Calculated properties

zinc-blende InP (F-43m), Se on P's site next to a vacancy of In, in its lowest form at each charge
functional: hybrid DFT (HSE06)
change in charged-state formation energy at EF = VBM, q = -1, hydrostatic ΔV/V = -1.5%: -75 meV
change in charged-state formation energy at EF = VBM, q = -1, hydrostatic ΔV/V = +1.5%: 50 meV
ΔEf at -2% biaxial strain in the (001) plane, lowest-energy defect orientation, q = -1, EF = E_VBM: -221 meV
ΔEf at +2% biaxial strain in the (001) plane, lowest-energy defect orientation, q = -1, EF = E_VBM: -108 meV
E_form(ε = -1%) − E_form(ε = 0), uniaxial σ ∥ [110], q = -1, EF = EV, lowest-energy orientation: -94 meV
E_form(ε = +1%) − E_form(ε = 0), uniaxial σ ∥ [110], q = -1, EF = EV, lowest-energy orientation: -30 meV

trigonal Ni2Al3 (P-3m1), O atoms randomly occupying interstitial sites, 6.0 per 100 lattice sites, begun near sites of Ni, with those atoms pushed between the sites instead
functional: DFT (PBEsol)
remark: not fully relaxed
atomic RMSD from ideal lattice sites: 0.74 angstrom
largest principal lattice strain in any cell vs. the perfect crystal at the same volume (±2 points): 0.8 %
average CN (interstitial–Al): 3.7

TaBr4I + HI → TaBr3I2 + HBr (gas-phase protonolysis)
functional: ωB97X-D3(BJ)
change in entropy from reactants to products at 298 K and 1 bar: -2.0 J/(mol K)
reaction zero-point energy change ΔE_ZPE: 1.3 kJ/mol

O migration toward the Si-terminated (10-12) face of NbSi2 from below, 1.0 O atoms/nm², from its most stable site up to 2.15 Å deep to that on the surface
functional: rev-vdW-DF2
remark: not checked against measurements; the saddle leads to a state with a displaced host atom
overall barrier height excluding zero-point energy: 0.19 eV
zero-point energy correction to the barrier: -0.01 eV